First-principles data

| compound | space group | system | functional | remark | highest-frequency Γ mode without LO–TO splitting [cm⁻¹] |
|---|---|---|---|---|---|
| L12 CuAu3 | - | +3.6% shear strain between [110] and [001] | DFT-HSE06 | without LO-TO splitting | 161 |
| Zn2Pb3Se5 | R3m, #160 | on the lattice of Pb3Zn2S5 | r2SCAN+rVV10 | without LO-TO splitting | 280 |